DFT results

B3LYP-D4/C-PCM with 12 explicit outer waters run on aqueous species Au(NH3)(OH)(H2O)2²⁺, square planar, singlet finished: mean Au–N(ammine) distance = 2.015 angstrom, average Au–O(hydroxide) bond length = 1.967 angstrom, average Au–Ow bond distance = 2.040 angstrom, total number of HBs donated to the outer solvating waters = 7, count of accepted hydrogen bonds from outer-sphere water = 1